DFT results

[HSE06] Al₃Li₂NaSb₂Te₂Br₂ in Pmc2₁: calculated electronic band gap = 2.0 eV
[r2SCAN+rVV10] Ac₄Si₂AsO₈Br in P2₁/m: mean atomic volume = 17 Å³ per atom